Simulation summary

| Compound | Space group | System | measured | Theory | Remark | Result |
|---|---|---|---|---|---|---|
| alpha-K2Bi8Se13 | - | arsenic at the selenium position (site 4 of 7), 1-in-26 replacement | undoped K2Bi8Se13 (β, P21/m): band gap = 0.59 eV (298 K) | hybrid DFT (HSE06) | - | computed widest band gap in the vicinity of the Fermi level 1.061 eV; computed energy of the lowest unoccupied state relative to the highest occupied state 0.000 eV |
| monoclinic Hf1 S1 Se1 | C2/c | two-dimensional crystal, 1 monolayer | - | DFT (LDA) | doubtful | average electron effective mass 0.34 m_e |
| trigonal Cs2 O6 Pd1 Te1 | P-3m1 | - | - | DFT (PBEsol) | - | average electron effective mass 4.33 m_e |
| AuHgS | C2/m | - | - | DFT (r2SCAN) | - | ΔE_f -0.18 eV/atom |
| cubic YGaF6 (yttrium gallium fluoride) | Fm-3m | (001) facet, thickness t = 8.1 Å | - | DFT (PBEsol) | - | ionisation energy 9.05 eV |
| orthorhombic Cs2Te3 (cesium telluride) | Immm | (100) facet, thickness t = 8.8 Å | - | TASK | - | computed energy gap 1.11 eV |
| orthorhombic Hf1 P2 S6 | Fdd2 | arsenic at the phosphorus position, 1-in-8 replacement | - | PET-MAD-S 1.6 (machine-learned potential) | - | substitution energy E_sub 1.04 eV |
| Na-Sr-Bi compound NaSrBi | - | (10-10) thin film, thickness t ≈ 7 Å (ordered-cell indices), Ca substitution at the outermost Sr sites | - | hybrid DFT (HSE06) | - | electron affinity (EA) 3.09 eV |
| alpha-LiNbWO6 | - | (100) facet, thickness t = 9.4 Å | - | optB88-vdW | - | electron affinity (EA) 4.84 eV |
| rhombohedral Li2OsCl6 (lithium osmium chloride) | R-3 | two-dimensional crystal, 1 monolayer | - | r²SCAN+SOC | - | magnetic moment per atom 0.20 μ_B/atom |
| rhombohedral Ru-Ir compound RuIr3 | R-3m | (11-20) facet, thickness t = 5.4 Å | - | DFT (PBEsol) | - | surface energy γ 3.42 J/m2 |
| orthorhombic In-Al compound In2Al | Fddd | neutral aluminum self-interstitial, supercell of 36 atoms | - | MS-PBEl | - | mean density of states in a window of roughly ±0.4 eV centred on E_F 0.423 states/eV per atom |
| tetragonal Ru-Co-Cu compound RuCo2Cu | I-4m2 | (100) facet, thickness t = 3.5 Å | - | rMS-RPBEl | - | mean density of states in a window of roughly ±0.2 eV centred on E_F 0.846 states/eV per atom; spin polarisation near the Fermi level -33.85 %; highest spin magnetic moment among all atomic sites 2.055 μB |
| rhombohedral Mn1 Ni1 S1 Te1 | R3m | - | - | DFT (r2SCAN) | doubtful: it includes the strain energy of another functional's geometry | ΔE_f -0.55 eV/atom |
| cubic indium germanate (In2Ge2O7) | Fd-3m | - | In2Ge2O7 (C2/m): band gap = 4.43 eV | ωB97X | - | computed widest band gap in the vicinity of the Fermi level 8.163 eV; computed energy of the lowest unoccupied state relative to the highest occupied state 8.163 eV |
| perovskite lanthanum yttrium oxide | - | (100) facet, thickness t = 6.0 Å | - | DFT (r2SCAN) | - | surface energy γ 1.13 J/m2 |